At the HSE level, a (100) slab of tetragonal PbSe2 in I4/mcm, tetragonal (9.6 Å thick film) shows a calculated smallest direct gap of 0.761 eV.
At the PET-OMat-S (machine-learned potential) level, a (101) slab of tetragonal Ru4PdSi5 in P4/mmm, tetragonal (11.4 Å thick film) shows a surface energy of 1.94 J/m2.
According to rVV10, HfPd2Te6 in P-3m1 has a density of states within about 0.4 eV of the Fermi level of 0.528 states/eV per atom.
At the r²SCAN level, a neutral Pd antisite on the Rh site in tetragonal RhPd2In4 in I4/mmm, tetragonal (supercell of 28 atoms) shows a density of states within about 0.4 eV of the Fermi level of 0.420 states/eV per atom.
According to r²SCAN, monoclinic Ni10HgAu in C2/m, monoclinic (remark: doubtful) has a volume of 11.9 Å³/atom.
According to GGA-PBEsol, a (11-20) slab of rhombohedral Li2HCl in R-3m, rhombohedral (11.6 Å thick film) has an ionization potential of 5.34 eV.
According to GGA-PBEsol, a neutral La vacancy (8-fold site) in tetragonal La3YGa4 in P4/mmm, tetragonal (32-atom cell, μ_i = μ_i(pure element)) has a formation energy of 2.09 eV.
At the HSEsol level, a (100)-oriented film of YScGa (≈8-Å-thick layer with the outermost Ga substituted by In, indices in the ordered crystal's lattice basis) shows a calculated band gap of 0.00 eV.
According to DFT-LDA, N substituting for O (6-fold site) in tetragonal SrTiO3 in I4/mcm, tetragonal (dopant: N, 16.7%) has a net spin moment of the cell of 0.932 μB and a largest spin moment on one atom of 0.456 μB.
At the r²SCAN level, a neutral Sc-on-Cr antisite in ScCrS3 in R-3 (30-atom cell) shows a calculated widest gap near the Fermi level of 1.225 eV and a calculated gap between filled and empty levels of 1.225 eV.
At the GGA-PBEsol level, a (101) slab of tetragonal TiNb2Si2 in P4/mbm, tetragonal (9.2 Å thick film) shows a work function of 3.89 eV.
At the DFT-LDA level, cubic V6IrGa in Pm-3, cubic shows a density of states within about 0.4 eV of the Fermi level of 1.023 states/eV per atom.